Simulation summary

optB86b-vdW run on Ge4Si3C3 (Cm), neutral Ge vacancy (next to 1 Ge and 3 Si), 30-atom cell, chemical potentials of the pure elements (remark: doubtful: it includes the strain energy of another functional's geometry) finished: E_form = -0.9 eV
GAM run on Zn4NbTi (F-43m), neutral Ti antisite on the Nb site, 24-atom cell, chemical potentials of the pure elements (remark: doubtful: it includes the strain energy of another functional's geometry) finished: E_form = -0.1 eV
HSE06+D3(BJ) run on W2NbTaS8 (P-6m2), neutral W vacancy, 48-atom cell, chemical potentials of the pure elements (remark: doubtful: it includes the strain energy of another functional's geometry) finished: E_form = 7.3 eV
r2SCAN-L run on SnHf2MoS8 (C2/m), neutral S vacancy (next to 2 Hf and 1 Mo), 24-atom cell, from the pure elements (remark: doubtful: it includes the strain energy of another functional's geometry) finished: E_form = 2.0 eV
MACE-MPA-0 (machine-learned potential) run on MgHfCuZn (F-43m), neutral Zn-on-Mg antisite, 32-atom cell, from the pure elements finished: E_form = 0.1 eV
HSE06 run on CaGe3S4 (Pm), neutral S vacancy (site 4 of 4), 32-atom cell, chemical potentials of the pure elements (remark: doubtful: it includes the strain energy of another functional's geometry) finished: E_form = 1.6 eV
PBEsol run on CuAu4Pd3 (C2/m), neutral Pd vacancy (next to 8 Au and 4 Pd), 32-atom cell, chemical potentials of the pure elements finished: E_form = 1.1 eV
HSE06 run on SrMgZnGe2 (I-4m2), neutral Mg vacancy, 25-atom cell, from the pure elements (remark: doubtful: it includes the strain energy of another functional's geometry) finished: E_form = 0.9 eV
TM run on NiCo2Te4 (I41/amd), neutral Co vacancy, 28-atom cell, from the pure elements (remark: doubtful: it includes the strain energy of another functional's geometry) finished: E_form = 1.5 eV
r2SCAN run on In2CdGeN4 (I-42m), neutral Ge vacancy, 32-atom cell, chemical potentials of the pure elements finished: E_form = 8.7 eV
HSE06 run on FePdCl4 (I-4), neutral Fe antisite on the Pd site, 24-atom cell, chemical potentials of the pure elements (remark: doubtful: it includes the strain energy of another functional's geometry) finished: E_form = -1.7 eV
PBEsol run on Rb2Co2NiS4 (Fmmm), neutral Ni vacancy, 36-atom cell, from the pure elements finished: E_form = 1.8 eV
PBEsol run on Ni4PtFe3 (I4/mmm), neutral Pt vacancy, 32-atom cell, chemical potentials of the pure elements finished: E_form = 2.5 eV
PBEsol run on Sn2Pb2S3Te (P-1), neutral Sn vacancy, 32-atom cell, chemical potentials of the pure elements finished: E_form = 1.1 eV
PBEsol run on Ru4Ge3Si3 (C2), neutral Si antisite on the Ru site (site 3 of 5), 40-atom cell, chemical potentials of the pure elements finished: E_form = 3.3 eV
mBEEF run on ZnCd5S5Te (P3m1), neutral S vacancy (site 2 of 5), 36-atom cell, chemical potentials of the pure elements (remark: doubtful: it includes the strain energy of another functional's geometry) finished: E_form = 2.9 eV
HSE06 run on Zr6MnIn2 (P-62m), neutral Mn-on-In antisite, 27-atom cell, from the pure elements (remark: doubtful: it includes the strain energy of another functional's geometry) finished: E_form = 3.7 eV
MACE-MPA-0 (machine-learned potential) run on BiZnTi6 (P-6m2), neutral Ti vacancy (site 1 of 2), 24-atom cell, chemical potentials of the pure elements finished: E_form = 1.4 eV
PBEsol run on Ba2Pt5Cu5 (Pmmm), neutral Cu vacancy (next to 4 Cu and 4 Pt), 24-atom cell, from the pure elements finished: E_form = 1.6 eV
OFR2 run on ZnPd14As (Amm2), neutral Zn antisite on the Pd site (site 1 of 7), 32-atom cell, chemical potentials of the pure elements (remark: doubtful: it includes the strain energy of another functional's geometry) finished: E_form = -1.3 eV
PBEsol+D3(BJ) run on In5AlAs4Sb2 (P1), neutral Al-on-As antisite (site 2 of 4), 24-atom cell, from the pure elements (remark: doubtful: it includes the strain energy of another functional's geometry) finished: E_form = 2.1 eV
optB88-vdW run on NbMo3As6 (Cm), neutral Nb-on-Mo antisite (next to 6 As), 30-atom cell, from the pure elements (remark: doubtful: it includes the strain energy of another functional's geometry) finished: E_form = -0.3 eV
MACE-MPA-0 (machine-learned potential) run on RuCr8 (I4/mmm), neutral C interstitial, supercell size: 27 atoms, chemical potential limit: Ru-rich finished: E_form = 0.9 eV
HSE06 run on Pt3RhCa2 (R-3m), neutral Ca vacancy, 24-atom cell, chemical potentials of the pure elements (remark: doubtful: it includes the strain energy of another functional's geometry) finished: E_form = 2.8 eV